DFT results

We ran r2SCAN meta-GGA on MgRuO4 in P2/c and found that its ρ_calc is 4.91 g/cm³, its energy above the convex hull of competing phases is 42 meV/atom and its cohesion energy is 4.82 eV atom⁻¹.